DFT results

Q: What does r²SCAN give for Bi₂ScGaO₆ [P2₁/c]?
A: The electron band mass is 0.75 m_0.

Task: estimate the r2SCAN+U result for FeRhF₆ [P-31c].
Answer: electron band mass 5.50 m_0

Task: estimate the r²SCAN result for Ca2AcBiO6 [R3].
Answer: electron band mass 0.72 m_0

Task: estimate the r2SCAN+U result for Li₃CoO₃ [P-1].
Answer: electron band mass 13.00 m_0

Task: estimate the r2SCAN+rVV10 result for Rb₅Se₃ [I4/m].
Answer: electron band mass 0.57 m_0

Task: estimate the r2SCAN+rVV10 result for Na2ReBr6 [R-3].
Answer: electron band mass 4.30 m_0

Q: What does r2SCAN+rVV10 give for RbNaCdCl4 [P21/m]?
A: The electron band mass is 0.51 m_0.

Q: What does r2SCAN+rVV10 give for MnScInSe3 [Cmcm]?
A: The electron band mass is 1.40 m_0.

Q: What does r²SCAN give for magnesium scandium selenide spinel?
A: The electron band mass is 0.58 m_0.

Q: What does r²SCAN give for KIrTeO6 [Imma]?
A: The electron band mass is 1.20 m_0.

Task: estimate the r2SCAN+rVV10 result for Cs₂ZrAg₂Po₄ [C222].
Answer: electron band mass 0.70 m_0

Q: What does r2SCAN+rVV10 give for C16H12Cl2O2S [P-1]?
A: The electron band mass is 11.00 m_0.

Task: estimate the r²SCAN result for Rb₂SiH₂F₄ [C2/m].
Answer: electron band mass 1.20 m_0

Q: What does r2SCAN+rVV10 give for BaSrSeF2 [P4mm]?
A: The electron band mass is 0.50 m_0.

Task: estimate the r2SCAN+rVV10 result for AuAsSe [Pca21].
Answer: electron band mass 0.33 m_0

Q: What does r²SCAN give for YBO3 [Cmcm]?
A: The electron band mass is 0.81 m_0.

Task: estimate the r²SCAN result for Ca₂Sb₂O₅ [Pnma].
Answer: electron band mass 0.54 m_0

Task: estimate the r²SCAN result for Ba₃SrTa₂O₉ [P-3m1].
Answer: electron band mass 0.91 m_0

Q: What does r2SCAN+rVV10 give for KPb₂LaSe₄ [P2/m]?
A: The electron band mass is 0.41 m_0.

Task: estimate the r²SCAN result for Tl4PbU3O12 [Im-3m].
Answer: electron band mass 7.70 m_0

Q: What does r2SCAN+rVV10 give for C₁₂H₁₂FNO₃ [P-1]?
A: The electron band mass is 4.80 m_0.

Task: estimate the r2SCAN+rVV10 result for SnTeS₄ [C2/m].
Answer: electron band mass 0.50 m_0

Task: estimate the r²SCAN result for Mg₂Sn₃O₈ [C2/m].
Answer: electron band mass 0.33 m_0

Task: estimate the r2SCAN+rVV10 result for C₈H₇IO [Cc].
Answer: electron band mass 15.00 m_0